{"formula": "GaN", "case": "S_N–Cd_Ga pair, charge 0, Cs symmetry, local vibrational mode: the 2nd highest of 3, in a phonon gap", "xc": "r2SCAN meta-GGA", "remark": "its lab check passed, but had no case like this", "harmonic isotope shift for ³²S → ³⁴S at the S atom of the defect [1/cm]": -9.4}
{"formula": "2H-WSe₂", "case": "Hᵢ–O_Se pair, 2H polytype, at the measured lattice, charge +1, C3v symmetry, local vibrational mode: the 3rd highest of 4", "xc": "r2SCAN meta-GGA", "change in harmonic wavenumber upon deuteration at the defect's H site [1/cm]": -12.9, "ratio of harmonic wavenumbers before and after replacing the H atom in the defect with deuterium": 1.028, "harmonic wavenumber shift Δν on substituting ¹⁸O for ¹⁶O at the defect's oxygen site [1/cm]": -24.2}
{"formula": "bixbyite In₂O₃", "case": "Si_In–Mg_In pair, charge 0, C1 symmetry, local vibrational mode: the 4th highest of 6 found about its light atoms, mainly a stretch of O-Si", "xc": "r2SCAN meta-GGA", "remark": "its lab check passed, but had no case like this; the structure may be metastable in r2SCAN; further local modes may be missing", "harmonic vibrational frequency shift on substituting ³⁰Si for the defect's ²⁸Si [1/cm]": -4.8, "¹⁶O → ¹⁸O isotope shift of the harmonic frequency for an O atom 1.70 Å from the defect Si atom [1/cm]": -14.3}
{"formula": "MgO", "sg": "Fm-3m", "case": "B on Mg's site next to Ti on Mg's site, charge +1, C1 symmetry, local vibrational mode: the 2nd highest of 4", "xc": "r2SCAN meta-GGA", "remark": "its lab check passed, but had no case like this", "¹¹B→¹⁰B isotope shift of the harmonic frequency for the defect's B atom [1/cm]": 40.9}
{"formula": "monoclinic ZrO2", "sg": "P21/c", "case": "Si on Zr's site next to Ta on Zr's site, charge +1, C1 symmetry, local vibrational mode: the highest of 2, mainly a stretch of O-Si", "xc": "r2SCAN meta-GGA", "remark": "its lab check passed, but had no case like this", "harmonic vibrational frequency shift on substituting ³⁰Si for the defect's ²⁸Si [1/cm]": -5.9, "¹⁶O → ¹⁸O isotope shift of the harmonic frequency for an O atom 1.64 Å from the defect Si atom [1/cm]": -37.1}
{"formula": "rutile SnO₂", "sg": "P4₂/mnm, #136", "case": "Zn_Sn–N_O pair, charge +3, C1 symmetry, local vibrational mode: the highest of 3", "xc": "r2SCAN meta-GGA", "remark": "its lab check passed, but had no case like this", "isotopic shift in harmonic frequency on replacing the defect's ¹⁴N with ¹⁵N [1/cm]": -21.7}
{"formula": "cubic Y₂O₃", "case": "Si_Y–Ca_Y pair, charge +1, C1 symmetry, local vibrational mode: the highest of 4, mainly a stretch of O-Si", "xc": "r2SCAN meta-GGA", "remark": "its lab check passed, but had no case like this", "harmonic vibrational frequency shift on substituting ³⁰Si for the defect's ²⁸Si [1/cm]": -12.2, "¹⁶O → ¹⁸O isotope shift of the harmonic frequency for an O atom 1.67 Å from the defect Si atom [1/cm]": -11.1}
{"formula": "zinc-blende InP", "sg": "F-43m", "case": "Cd on In's site next to Si on In's site, charge 0, Cs symmetry, local vibrational mode: the highest of 8 found about its light atoms, mainly a stretch of P-Si", "xc": "r2SCAN meta-GGA", "remark": "further local modes may be missing", "harmonic vibrational frequency shift on substituting ³⁰Si for the defect's ²⁸Si [1/cm]": -8.6}